First-principles data

MgLiAs (P4/nmm) was studied in HSE06 hybrid DFT, where its theoretical bandgap equals 0.00 eV.
Within DFT-LDA, a neutral Cs vacancy in CsHgF3 (P4/mmm) (under -1.2% of biaxial strain in the (001) plane, 30-atom cell, from the pure elements) is found to have a defect formation enthalpy ΔH_f of 6.10 eV.
The (11-20) surface of In2GaSb3 (P3m1) (6.8 Å film) was studied in r2SCAN meta-GGA, where its EA equals 4.48 eV.
A neutral Al vacancy (site 2 of 4) in Al6Pt6W (Cm) (pure-element reservoirs, 26-atom supercell) was studied in PET-OMat-S (machine-learned potential), where its defect formation enthalpy ΔH_f equals 2.41 eV.
Within r2SCAN meta-GGA, a (110)-oriented TlCsClI surface (P4mm) (film 13.7 angstroms in thickness) is found to have an EA of 1.73 eV.
Within PET-OMat-S+D3(BJ) (machine-learned potential), a two-dimensional crystal of silicon diphosphide (Pbam) (1 ML) is found to have a cleavage energy E_cl of 0.37 J/m².
Within r2SCAN meta-GGA, LuNbO4 (P2/c) is found to have an average volume per atom of 11.8 Å^3/atom.
Within optB88-vdW, a two-dimensional crystal of 2H-niobium disulfide (P63/mmc) (1 ML) is found to have a vacuum work function of 6.37 eV.
CaMg2 (P63/mmc) was studied in PBE+D3(BJ) (remark: doubtful: it includes the strain energy of another functional's geometry), where its formation enthalpy equals -0.11 eV per atom. Measurements on it find a formation enthalpy of -39.4 kJ/mol (Laves phase, 298 K, acid solution calorimetry).
A sheet of Hf2SnS3Se3 (Cm) (1 layer) was studied in PBE+D3(BJ), where its theoretical bandgap equals 0.42 eV.
Within PET-MAD-S 1.6 (machine-learned potential), Sb2AsNF (C2/m) is found to have a G_VRH of 13.42 GPa, a Young's modulus E in the Hill approximation of 33.63 GPa and a Γ-point frequency of the computational cell's topmost phonon branch of 578.5 cm^-1.
Within DFT (PBEsol), the (110) surface of ZnTe (F-43m) (12.9 Å film) is found to have a mean nearest-neighbour (NN) spacing of 2.591 Å, a film thickness t from the outermost nuclear positions of 11.13 Å and a min. internuclear distance of 2.570 Å.
a (11-20)-oriented AlGaInP3 surface (P3m1) (film 4.0 angstroms in thickness) was studied in HSE06@PBE, where its theoretical smallest valence-to-conduction band gap at the same k-point equals 2.793 eV.
Within DFT (PBE), a (001)-oriented E-phase NiTiSi surface (film 10.5 angstroms in thickness) is found to have a mean nearest-neighbour (NN) spacing of 2.398 Å, a film thickness t from the outermost nuclear positions of 9.268 Å and a min. internuclear distance of 2.274 Å.
GeScBiSe2Te2 (Pmm2) was studied in MACE-MPA-0 (machine-learned potential) (remark: doubtful: the cell and its end members may not have kept one structure), where its mixing enthalpy with respect to Pmm2 GeSc2Se2Te2 and Pmm2 GeBi2Se2Te2 equals -7.199 meV per atom.
ZnHg3Cd2Se3Te3 (Cm) was studied in r2SCAN meta-GGA, where its average volume per atom equals 31.2 Å^3/atom.